DFT results

transition-state theory on r2SCAN+rVV10 run on a-Ta2O5 (4.7 OH nm⁻²) with adsorbed Mo(CO)5 formed from Mo(CO)6 by release of CO, H2 adsorbed, A = 1.27 nm², P = 10 Pa (remark: not checked against measurements; one patch of a glass that a learned potential made; the slab has a lower form) finished: log10 of the equilibrium fractional coverage by the intact molecule, ignoring reactions (250 °C) = -7.2
HSE06 hybrid DFT run on wurtzite GaN, Si atom occupying a Ga lattice site, ground-state structure at each charge state q (remark: not checked against measurements) finished: change in formation energy at a hydrostatic volume change of -1.5% (charge +1, Fermi level at the valence band top) = -98 meV, change in formation energy at a hydrostatic volume change of +1.5% (charge +1, Fermi level at the valence band top) = 95 meV, change in formation energy at -2% biaxial strain in the (001) plane (charge +1, Fermi level at the valence band top) = -135 meV, change in formation energy at +2% biaxial strain in the (001) plane (charge +1, Fermi level at the valence band top) = 269 meV, change in formation energy at -1% strain under uniaxial stress along [100] (charge +1, Fermi level at the valence band top) = 15 meV, change in formation energy at +1% strain under uniaxial stress along [100] (charge +1, Fermi level at the valence band top) = 59 meV
r2SCAN meta-GGA run on amorphous indium-zinc oxide (1:3 In:Zn), Zn atom (bonded to 3 O; to 4 O without the defect; 2.52 Å from the defect) at an O vacancy (charge +2; the missing O was bonded to 4 Zn; nearest metals Zn at 2.4 Å, Zn at 2.5 Å, Zn at 2.6 Å, Zn at 2.6 Å and Zn at 3.3 Å) (remark: such values missed their lab check; a learned potential made the glass; includes a lasting rearrangement of the glass) finished: quadrupole coupling C_Q of ⁶⁷Zn = 53.8 MHz, field-gradient asymmetry η = 0.08
r2SCAN+rVV10//rev-vdW-DF2 run on bulk solid Mo2(O2CCF3)4, molecular crystal in the P-1 structure, primitive cell of 1 formula unit (remark: the same calculation in rev-vdW-DF2 missed its lab check on differences between like compounds; melting and decomposition are ignored; a very soft mode may overstate the entropy and pressure) finished: log10 of the vapor pressure in Pa (25 °C) = -9.1, log10 of the vapor pressure in Pa (50 °C) = -6.9, log10 of the vapor pressure in Pa (100 °C) = -3.4, log10 of the vapor pressure in Pa (150 °C) = -0.8, sublimation temperature at a vapor pressure of 1 Torr = 498 K
HSE06 ΔSCF run on amorphous La2O3 on amorphous SiO2, Si atom (bonded to 4 O at 1.58 to 1.68 Å; 0.1 Å into the amorphous La2O3 from the interface) in a stack (remark: atoms' shifts narrowly missed their lab check; one small model of the interface; the frozen core made Si's shifts 12% too large in test molecules; includes this model's interface dipole) finished: core-level Si 2p binding-energy shift (relative to the mean line inside the amorphous SiO2) = -2.31 eV
r2SCAN-D4//ωB97X-D3(BJ) run on gas-phase reaction SiCl3(CH2CH2CH3) + Si(NH2)4 → Si(NH2)3(NHSiCl2(CH2CH2CH3)) + HCl, second reactant: a molecular model of an amino group; surface modeled: silicon nitride (remark: not checked against measurements) finished: reaction enthalpy at 298 K = 7.4 kJ/mol
r2SCAN meta-GGA run on beryllium-doped wurtzite ZnO (25% of cation sites), (0001) film, biaxial strain ε = -2%, one quasi-random cation arrangement in a Zn36Be12O48 cell (remark: not checked against measurements; linear only in small strains) finished: longitudinal sound speed along c at open circuit = 7.06 km/s
scalar-relativistic Hartree-Fock run on an isolated pair of neutral H and Sb atoms, lowest electronic state found, head-on collision, by centre-of-mass energy (remark: not checked against measurements) finished: distance of closest approach (at 1000 eV) = 0.2042 Å, distance of closest approach (at 3000 eV) = 0.1091 Å
scalar-relativistic MP2 run on isolated neutral Li–Ta atom pair, lowest-energy state found, with respect to the isolated atoms (remark: not checked against measurements; lacks spin-orbit coupling, which matters here) finished: interaction energy (0.7 Å apart) = 120.2 eV, interaction energy (0.8 Å apart) = 74.45 eV, interaction energy (0.9 Å apart) = 46.70 eV, interaction energy (1 Å apart) = 29.38 eV, interaction energy (1.1 Å apart) = 18.58 eV, interaction energy (1.2 Å apart) = 11.92 eV
rev-vdW-DF2 run on bond-breaking step that turns adsorbed AlHCl2 into adsorbed AlHCl plus chlorine adatom on Al/Ni-terminated NiAl(110) (remark: this method puts whole depositions too far uphill) finished: reaction energy (each species adsorbed separately) = 0.46 eV
PBE0-D3(BJ) run on gas-phase reaction CuCl(vtms) → CuCl + SiMe3(vinyl), vtms: vinyltrimethylsilane finished: shortest Cu-C distance to the leaving ligand in the reactant = 2.012 Å, longest Cu-C distance to the leaving ligand in the reactant = 2.021 Å, total Wiberg-Mayer bond order to the leaving ligand = 0.63, Bader charge on the leaving ligand in the reactant = 0.06 e, electronic dissociation energy to unrelaxed fragments = 196 kJ/mol
ωB97X-D3(BJ) run on reactant complex of the gas-phase reaction CoCp(CO) + HOSiH2OSiH2OH → CoH(OSiH2OSiH2OH)Cp(CO), triplet; second reactant: a molecular model of a pair of neighbouring silanols; surface modeled: silica finished: entropy at 298 K and 1 bar relative to the separated reactants = -183.3 J/(mol K), total Hirshfeld charge on the first reactant's atoms = -0.07 e, net spin population on the first reactant's atoms = 1.95